DFT-PBE run on hcp Ru [P6₃/mmc], neutral hydrogen interstitial, 36-atom cell, chemical potentials of the pure elements finished: formation energy = 0.29 eV